{"compound": "Sr₂AgGeSi₂", "space_group": "Fmmm", "system": "C dopant on a Si site, 1 in 8", "method": "rSCAN", "mean density of states in a window of roughly ±0.4 eV centred on EF [states/eV per atom]": 0.197}
{"compound": "Pb₃SnSe₄(010) surface", "space_group": "C2/m", "system": "4.3 Å film", "method": "LDA", "CBM depth below vacuum [eV]": 3.63}
{"compound": "Sc₂CF₂", "space_group": "R-3m", "system": "isolated sheet, 2 layers", "method": "r2SCAN+D3(BJ)", "cleaving energy [J/m²]": 0.34}
{"compound": "C15 NdPt₂", "system": "Gd dopant on a Nd site, 1 in 8", "method": "GGA-PBEsol", "a [Å]": 7.655, "average distance from the impurity site to the 16 nearest atoms [Å]": 3.206, "relative variation of the volume per atom [%]": -0.260}